Calculations on CrRuAl3 (P4mm) with r2SCAN yield a volume of 13.9 Å³/atom.
With r²SCAN+U, we obtain for FeMoO3 (C2/m) a density of 5.43 g/cm³ and an energy above competing phases of 24 meV/atom.
With r²SCAN+rVV10, we obtain for ZnB4Sb3 (P1) a density of 5.61 g/cm³, an energy above competing phases of 39 meV/atom, a cohesive energy of 4.39 eV/atom and a states at Fermi level of 0.04 per eV per atom.
With r2SCAN, we obtain for La4CuMn3P3O4Te (P4/nmm) a magnetic moment of 0.00 μB/atom.
With r2SCAN, we obtain for AlSeF7 (P1) (no spin) a volume of 13.2 Å³/atom.
With r2SCAN, we obtain for a Mn4IrGa(10-1) slab (P21/m) a surface energy of 1.64 J/m2.
With r2SCAN, we obtain for LiNbMoB6 (R3m) a calculated band gap of 0.00 eV.
Calculations on FeInIrS5 (P2/m) with HSE06+D3 yield a largest atomic moment of 3.67 μB, a magnetisation of 0.00 T and a lead of parallel spins over the best other order of -139 meV per magnetic atom.